Calculated properties

At the finite-field PBEsol level, those unreacted Si-H bonds that were held in place (14 per cell) around the step Cl* + H* → HCl(g) (with both atoms from the first of two neighbouring top atoms that aren't dimerised (SiH-Cl and SiH-H); each site atom also has an outer H) on (001) face of silicon (2×1 structure, rest of the surface covered with H) (2.4 nm² supercell) (remark: not checked against measurements; each bond is taken as a local mode) shows a summed infrared intensity of their stretches (before the step, field normal to the surface) of 167 km/mol.